DFT results

Compound  System  Theory  Remark  Transition level above valence band of In0.5Ga0.5As (+1/-3) [eV]  Transition level below conduction band of In0.5Ga0.5As (+1/-3) [eV]  Transition level above valence band of amorphous Al2O3 (+1/-3) [eV]  Transition level below conduction band of amorphous Al2O3 (+1/-3) [eV]
a Ga vacancy near the interface of Al2O3 on In0.5Ga0.5As(110)  9.1 Å into the In0.5Ga0.5As from interface 2, the lower (110) face of In0.5Ga0.5As against Al2O3, at a site bonded to 4 As  HSE06  one site in one model; the defect moves or rebonds away from this site; this method missed its lab check  0.50  0.02  3.87  1.56